Simulation summary

Within r²SCAN, BaMg2Cu2 in I4/mmm is found to have an atomic volume of 23.6 A^3/atom. Within HSE06, FeLa2TiO6 in P2_1/c is found to have an atomic volume of 12.4 A^3/atom.